First-principles data

formula, system, functional, remark, "ΔGTS relative to separated reactants, Ge-O formation, Si-O formation, Ge-Si scission, O-O scission and transfer of 2 H, 25 °C [kJ mol⁻¹]"
oxidation of the Ge–Si bond in GeH2(SiH3)-SiH3 (a cluster model of SiGe) by aqueous H2O2 in the presence of HCl, "3 further explicit waters, etchant at 1 mol/L, its parts already together, one-step oxidation", ωB97M-V/C-PCM//B3LYP-D4, this method missed its lab check, 139.0